AMSET without the carriers' screening of phonons (r²SCAN's bands fitted to HSE06's, with spin-orbit coupling) gives PbPtS [P213] (temperature: 600, bands: hse06, carriers: holes, doping: 19) a Seebeck coefficient calculated with AMSET at 600 K and a hole concentration of 10¹⁹ cm⁻³ of 301 μV/K. GGA-PBEsol gives RhPdAl2(111) [Fm-3m] an E_vac − E_F of 4.60 eV. HSE predicts that Ca3La7Ce3N13 [Cm] has a computed E_g (direct) of 1.49 eV. Experimentally, Mn2O3 (bixbyite, Ia-3) has a formation enthalpy of -959 kJ/mol (298 K). r²SCAN+U gives Mn2O3 [R-3] a heat of formation of -1.99 eV/atom. r²SCAN predicts that Li2CaSn2Te4 [R-3m] has an optical permittivity ε_opt of 10.41. r²SCAN gives Ta8MoGa2Ge [Cccm] an average volume per atom of 16.9 Å^3/atom. Boltzmann equation in r²SCAN+U predicts that FeV2O6 [C2/c] (temperature: 300) has a mean relative phonon linewidth at 300 K (BTE, r2SCAN+U) of 7.70 % and a relative contribution of phonon coherences to the lattice thermal conductivity at 300 K (BTE, r2SCAN+U) of 50.03 %. r²SCAN gives ordered LuI0.5Br2.5 [F222] a computed electronic band gap of 3.95 eV.